DFT results

compound  symmetry  functional  remark  polycrystalline P-wave velocity [km/s]  polycrystalline transverse sound velocity [km/s]  Debye temperature (elastic) [K]
cubic AlNiCoNb  F-43m, no. 216  LDA  doubtful  5.920  2.266  329.5
tetragonal AlSnFe  I4mm, no. 107  r2SCAN  -  5.340  2.902  387.1